Calculated properties

When GaInZn<sub>2</sub>MgO<sub>6</sub> [No. 6] (+1.5% biaxial strain in the (001) plane, other dimensions held) is calculated with r²SCAN, the mean electron mass is 0.23 electron masses.